With r2SCAN+rVV10, we obtain for the (102) Sr₂Ba₂AsPH₂ surface [#4] an IP of 3.20 eV. Calculations on KCaAg8Au2 [Pmmm] with PBEsol yield a V/N of 20.5 A^3/atom.